Ba2MgSbO6 in Fm-3m, no. 225 by HSE06 -> density of states within about 0.4 eV of the Fermi level 0.557 states/eV per atom
YLuO3 in R-3, Sr substituting for Y, 1 in 6 by r²SCAN -> lattice constant a 5.725 Å, lattice constant c 15.09 Å, mean distance from the doped site to its 6 nearest neighbours 2.510 Å, change in volume per atom 1.517 %
B19 WIr(110) slab in Pmma, no. 51, d_slab = 5.9 Å by vdW-DF-C09 (remark: doubtful: it includes the strain energy of another functional's geometry) -> surface energy 4.24 J/m2
AlB2N2P(100) slab in I-4m2, no. 119, d_slab = 4.5 Å by PET-OMat-S (machine-learned potential) -> surface energy 1.57 J/m2
NbMoSi in P31m, no. 157, Sb_Si defect (9-fold site), on 1 of 9 sublattice sites by PBEsol -> density of states within about 0.4 eV of the Fermi level 0.408 states/eV per atom
Cu2Al3 in C2/m, no. 12 by EAM (force field) -> volume 14.9 Å³/atom
Sr2SnS3(001) slab in C2/c, no. 15, d_slab = 4.0 Å by HSEsol -> theoretical smallest direct gap 1.544 eV
Si2GeSn in Pmm2, no. 25, Bi_Sn defect (next to 2 Ge and 2 Sn), on 1 of 8 sublattice sites by r²SCAN -> substitution energy 0.90 eV
Ag3AsS4 in I-42m, no. 121 by r²SCAN -> mean electron mass 0.15 m_e
Mg2LaZn2Sn2 in R-3m by MACE-MPA-0 (machine-learned potential) (remark: without LO-TO splitting) -> top optical phonon 233 cm-1
Hf4BC3 in Pm-3m, neutral Hf vacancy (next to 2 B and 4 C), 32-atom cell, from the pure elements by r²SCAN+rVV10 (remark: doubtful: it includes the strain energy of another functional's geometry) -> defect formation energy 9.23 eV
Hf4PtPd in P4/mmm, Zn substituting for Pt, 1 in 4 by HSE06 (remark: doubtful: it includes the strain energy of another functional's geometry) -> substitution energy 1.97 eV